B6P5Sb (Cm), neutral interstitial Cu, 48-atom cell, from the pure elements by HSE06 hybrid DFT (remark: doubtful: it includes the strain energy of another functional's geometry) -> formation energy 4.25 eV
MgRh2Si (Cmcm), neutral Mg vacancy, 24-atom cell, from the pure elements by TM (remark: doubtful: it includes the strain energy of another functional's geometry) -> formation energy 3.03 eV